Computed values

elementary step (CH₃)₂NNH₂* → CH₃N(CH₂)NH₂* + H* on CH₃-covered Ru(0001) with 5.9 preadsorbed CH₃ per nm², 1.02 nm² cell | harmonic transition-state theory on RPBE//rev-vdW-DF2 (remark: may be too fast, as any rise to the separated fragments isn't counted; the reactant is unbound in this method, so this means little) | log10 k$_{fwd}$ (s⁻¹) at 200 °C: 1.7 | log10 k$_{fwd}$ (s⁻¹) at 300 °C: 3.5 | log10 k$_{fwd}$ (s⁻¹) at 400 °C: 4.7
clean (111)B surface of GaAs with 2×2 reconstruction, neutral Se atom on As's site, 1.66 nm² cell | HSE06-D3(BJ)//r2SCAN+rVV10 (remark: r2SCAN+rVV10 missed its lab check) | segregation energy from the fifth atomic layer to a threefold top-layer site (negative if favourable): -0.58 eV